Computed values

With PBEsol, we obtain for TiMo [Pm-3m] a density of electronic states g(E) within roughly 0.2 eV on either side of the Fermi level of 1.689 states/eV per atom and a mean magnitude of the group velocity on the Fermi surface of 4.242 10⁵ m/s.
With HSE06, we obtain for Au2AgCuIn2 [C2] a density of electronic states g(E) within roughly 0.2 eV on either side of the Fermi level of 0.227 states/eV per atom.
With PBEsol, we obtain for MnCu2Ga [Fm-3m] a density of electronic states g(E) within roughly 0.2 eV on either side of the Fermi level of 0.329 states/eV per atom, a mean magnitude of the group velocity on the Fermi surface of 7.492 10⁵ m/s, a spin polarization P close to the Fermi level of 1.90 %, an arithmetic mean of the Voigt and Reuss shear moduli of 36.67 GPa, a Young's modulus E in the Hill approximation of 101.3 GPa and a C11 of 148.2 GPa.
With PBEsol, we obtain for Ga2CaSi2 [P-3m1] a density of electronic states g(E) within roughly 0.2 eV on either side of the Fermi level of 0.210 states/eV per atom, a Drude ħω_p (rms average over x, y and z) of 3.454 eV, a basal-plane Drude plasma energy ħω_p of 3.791 eV, a mean ρ0 × λ over crystal directions of 29.54 10⁻¹⁶ Ω m² and an ab-plane ρ × λ of 24.99 10⁻¹⁶ Ω m².
Calculations on ZnCuAuPt [Pmmm] with r²SCAN yield a density of electronic states g(E) within roughly 0.2 eV on either side of the Fermi level of 0.184 states/eV per atom, a mean magnitude of the group velocity on the Fermi surface of 7.981 10⁵ m/s, a Drude ħω_p (rms average over x, y and z) of 6.069 eV and a mean ρ0 × λ over crystal directions of 14.62 10⁻¹⁶ Ω m².
With WC, we obtain for AlNi2Mg [P4/mmm] a density of electronic states g(E) within roughly 0.2 eV on either side of the Fermi level of 0.537 states/eV per atom and a mean magnitude of the group velocity on the Fermi surface of 4.887 10⁵ m/s.
Calculations on Ir5Ru [Cmmm] (+3% isotropic strain within the (001) plane) with MS1 yield a density of electronic states g(E) within roughly 0.2 eV on either side of the Fermi level of 0.899 states/eV per atom.
With r²SCAN+SOC, we obtain for Ti2Hf2C3 [I4/mmm] a density of electronic states g(E) within roughly 0.2 eV on either side of the Fermi level of 0.438 states/eV per atom.
With PBEsol, we obtain for NaSe2F2 [C2/m] a density of electronic states g(E) within roughly 0.2 eV on either side of the Fermi level of 0.085 states/eV per atom, an arithmetic mean of the Voigt and Reuss shear moduli of 12.91 GPa, a Young's modulus E in the Hill approximation of 33.01 GPa, a Poisson's ratio (Hill) of 0.279, an isotropic aggregate VP of 3.255 km/s and a polycrystalline transverse sound velocity of 1.803 km/s.
Calculations on Ni2CuGa [P4/mmm] (+6.75% shear strain between [110] and [001]) with optB88-vdW yield a density of electronic states g(E) within roughly 0.2 eV on either side of the Fermi level of 0.333 states/eV per atom, a ΔE vs. the undeformed cell of 17.06 meV atom⁻¹ and a τ_shear of 6.863 GPa.
Calculations on Al4NiPdY2 [Amm2] (cell parameters taken from Y2PdAuAl4) with AM05 yield a density of electronic states g(E) within roughly 0.2 eV on either side of the Fermi level of 0.530 states/eV per atom.
With PBEsol, we obtain for SnInAu [P4_2/mmc] a density of electronic states g(E) within roughly 0.2 eV on either side of the Fermi level of 0.342 states/eV per atom, a Drude ħω_p (rms average over x, y and z) of 6.391 eV, a basal-plane Drude plasma energy ħω_p of 6.477 eV, a Drude plasma energy ħω_p along the c axis of 6.214 eV, a mean ρ0 × λ over crystal directions of 13.05 10⁻¹⁶ Ω m² and an ab-plane ρ × λ of 12.72 10⁻¹⁶ Ω m².
With LDA+U, we obtain for Er2BiN2 [I4/mmm] (on the lattice of Er2BiO2) a density of electronic states g(E) within roughly 0.2 eV on either side of the Fermi level of 0.799 states/eV per atom, a spin polarization P close to the Fermi level of 5.59 % and a maximum local spin moment of 2.898 μB.
With r²SCAN+SOC, we obtain for Ti2RhC [P63/mmc] a density of electronic states g(E) within roughly 0.2 eV on either side of the Fermi level of 0.472 states/eV per atom.
Calculations on ZnAuRuV [F-43m] with HSE06 yield a density of electronic states g(E) within roughly 0.2 eV on either side of the Fermi level of 0.188 states/eV per atom, a spin polarization P close to the Fermi level of 32.98 % and a maximum local spin moment of 1.812 μB.
With LDA, we obtain for BaNi2SbAs [I4mm] a density of electronic states g(E) within roughly 0.2 eV on either side of the Fermi level of 0.712 states/eV per atom.